| compound | system | method | remark | result |
|---|---|---|---|---|
| Cu(111) clean surface | reaction W(CO)6 → W(CO)5* + CO* (dissociative adsorption), surface cell area 0.88 nm² | r2SCAN+rVV10 | - | zero-point correction to the activation barrier (from the adsorbed state) -0.02 eV; zero-point correction to the transition-state energy (relative to the separated reactants) -0.06 eV; zero-point correction to the adsorption energy before reaction -0.05 eV; zero-point correction to the reaction energy (from the separated reactants to the product) -0.05 eV |
| chlorinated α-Al2O3(0001), with 5.1 terminal Cl and 5.1 bridging OH per nm² | etch step *AlCl + *O + HF(g) + H2O(g) → *AlCl-F + *O-H + H2O(g) (HF splitting its H-F bond over AlCl and O, with H2O as the proton's relay), 1.37 nm² cell | r2SCAN+rVV10 | the saddle covers only a later part of the step | zero-point correction to the activation barrier (from the start of the path) -0.03 eV; zero-point correction to the transition-state energy (relative to the separated reactants) 0.17 eV |
| β-Si₃N₄(0001) at surface densities of 6.0 F nm⁻² and 6.0 NH nm⁻² | etch step (*N)2(*NH)SiF + H2O(g) → (*N)2SiF(OH)···*NH2 (H2O adding across the Si-N back bond (to *NH)), 1.50 nm² supercell | r2SCAN+rVV10 | - | zero-point correction to the activation barrier (from the adsorbed state) -0.05 eV; zero-point correction to the transition-state energy (relative to the separated reactants) 0.02 eV; zero-point correction to the adsorption energy before reaction 0.07 eV; zero-point correction to the reaction energy (from the separated reactants to the product) 0.17 eV |
| Si0.5Ge0.5(100)-(2×1), with one H on each dimer atom | reaction Si-H* + Zr(NMe2)4 → Si-Zr(NMe2)3* + HNMe2 (ligand exchange on a hydrogen-ended surface), 1.22 nm² cell | r2SCAN+rVV10 | one random arrangement of the alloy | zero-point correction to the activation barrier (from the adsorbed state) -0.03 eV; zero-point correction to the transition-state energy (relative to the separated reactants) -0.02 eV; zero-point correction to the adsorption energy before reaction 0.02 eV; zero-point correction to the reaction energy (from the separated reactants to the separated products) 0.11 eV |